DFT results

tungsten vacancy near the interface of amorphous Al2O3 on monolayer WSe2, 3.2 Å into the monolayer WSe2 from interface 2, at a site bonded to 6 Se / r2SCAN+rVV10 (remark: one site in one model; the same calculation in HSE06 missed its lab check) / U_eff = E(q+1) + E(q−1) − 2E(q) at q = +1 0.34 eV
interstitial O atom in the vicinity of the a-SiO2/a-InGaZnO4 interface, 3.7 Å into the amorphous InGaZnO4 from interface 1, bonded to 1 O at charge +2, bonded to 2 Ga + 1 In at charge -2 / HSE06 (remark: one site in one model; includes a wider rearrangement of the stack; the defect moves or rebonds away from this site; its depth differs with its charge; this method missed its lab check) / U_eff = E(q+1) + E(q−1) − 2E(q) at q = 0 1.11 eV
V_O near an interface of Hf0.5Zr0.5O2/SiO2/Si(001), 2.7 Å into the amorphous Hf0.5Zr0.5O2 from interface 2, the first interface of SiO2 with Hf0.5Zr0.5O2, at a site bonded to 1 Hf + 2 Zr / HISS (remark: one site in one model; includes a wider rearrangement of the stack; not converged with the cell's size; a lower structure may be missing; the same calculation in HSE06 missed its lab check) / U_eff = E(q+1) + E(q−1) − 2E(q) at q = +1 -0.04 eV
a Ga vacancy near the interface of pseudomorphic Al0.25Ga0.75N on GaN(0001), 4.2 Å into the Al0.25Ga0.75N from interface 1, the Ga face, (0001), of GaN against Al0.25Ga0.75N, at a site bonded to 4 N / HISS (remark: one site in one model; the defect moves or rebonds away from this site; a broken-symmetry spin state; the same calculation in HSE06 missed its lab check) / U_eff = E(q+1) + E(q−1) − 2E(q) at q = +1 1.04 eV
interstitial O near the interface of amorphous HfO2 on amorphous InGa3Zn2O8, 3.4 Å into the amorphous HfO2 from interface 2, bonded to 2 Hf + 1 O at charge +2, bonded to 3 Hf at charge -2 / HISS (remark: one site in one model; includes a wider rearrangement of the stack; the defect moves or rebonds away from this site; not converged with the cell's size; its depth differs with its charge; the same calculation in HSE06 missed its lab check) / U_eff = E(q+1) + E(q−1) − 2E(q) at q = 0 -0.03 eV
near-interfacial C_i defect in the SiO2-on-4H-SiC(11-20) structure, 0.7 Å into the 4H-SiC from interface 2, bonded to 1 C + 3 Si at charge +2, bonded to 1 C + 3 Si at charge -2 / r2SCAN (remark: one site in one model; includes a wider rearrangement of the stack; the defect moves or rebonds away from this site; not converged with the cell's size; its depth differs with its charge; the same calculation in HSE06 missed its lab check) / U_eff = E(q+1) + E(q−1) − 2E(q) at q = +1 0.98 eV / U_eff = E(q+1) + E(q−1) − 2E(q) at q = 0 1.32 eV
interstitial O atom in the vicinity of the a-HfO2/a-InGaZnO4 interface, 0.7 Å into the amorphous InGaZnO4 from interface 2, bonded to 1 Hf + 1 In + 1 O at charge +1, bonded to 2 Hf + 1 In at charge -2 / TASK (remark: one site in one model; the same calculation in HSE06 missed its lab check) / U_eff = E(q+1) + E(q−1) − 2E(q) at q = 0 1.09 eV
near-interfacial C_i defect in the Al2O3-on-4H-SiC(0001) structure, 0.7 Å into the amorphous Al2O3 from interface 1, the Si face, (0001), of 4H-SiC against Al2O3, bonded to 1 C + 3 Si at charge +2, bonded to 4 Si at charge -2 / r2SCAN (remark: one site in one model; includes a wider rearrangement of the stack; the defect moves or rebonds away from this site; its depth differs with its charge; the same calculation in HSE06 missed its lab check) / U_eff = E(q+1) + E(q−1) − 2E(q) at q = +1 -1.57 eV